Calculated properties

Q: What does r2SCAN give for Ba3Ga4Sr7 (C2/m, monoclinic)?
A: The volume is 41.2 Å³ per atom.

Q: What does r2SCAN give for CoIrGe (Pnma)?
A: The volume is 13.1 Å³ per atom.